Calculated properties

[r2SCAN+rVV10] Cu2CdSnTeSe3 (space group Cm): thermal-conductivity-weighted median phonon mean free path at room temperature from r2SCAN BTE calculations = 125.6 nm, four-phonon contribution to the total scattering rate of heat-carrying phonons at room temperature (dispersion-corrected r2SCAN) = 17.7 %